Computed values

## La4Ni3O8 (I4/mmm), +2% biaxial strain in the (001) plane
DFT-PBE results
strain normal to the (001) plane: -1.162 %

## CaFCl (P4/nmm), +0.75% biaxial strain in the (001) plane
DFT (LDA) results
strain normal to the (001) plane: -0.899 %

## tetragonal Ba1 Mo2 O6 Sr1 (P4/mmm), (001) in-plane biaxial strain of -3.6%
DFT-PBEsol results
strain normal to the (001) plane: 2.079 %

## chalcopyrite MgSiN2 (I-42d), -1.2% biaxial strain in the (001) plane
DFT (r2SCAN) results
strain normal to the (001) plane: 1.794 %

## defect chalcopyrite HgIn2Se4, (001) in-plane biaxial strain of +0.75%
DFT-PBE results
strain normal to the (001) plane: -0.777 %

## tetragonal Ge1 O8 Zr3 (I-42m), (001) in-plane biaxial strain of +1.6%
DFT-PBEsol results
strain normal to the (001) plane: -1.041 %

## Cu2HgSiSe4 (I-4), -1.6% biaxial strain in the (001) plane
DFT-PBE results
remark: doubtful
strain normal to the (001) plane: 2.042 %

## tetragonal Ba1 O3 Ti1 (I4/m), (001) in-plane biaxial strain of -2%
DFT (r2SCAN) results
strain normal to the (001) plane: 1.458 %

## tetragonal Ge1 Si14 Sn1 (P-42m), (001) in-plane biaxial strain of -1.6%
DFT-PBE results
strain normal to the (001) plane: 1.208 %

## tetragonal Co1 La2 O4 (I4/mmm), (001) in-plane biaxial strain of +2.4%
DFT-PBEsol results
strain normal to the (001) plane: -1.940 %

## Mg2TiO4 (P4122), -4.5% biaxial strain in the (001) plane
DFT (LDA) results
strain normal to the (001) plane: 5.088 %

## monoclinic Co1 Ge1 Ir1 Si1 (P21), (001) in-plane biaxial strain of -1.5%
DFT-PBE results
strain normal to the (001) plane: 2.710 %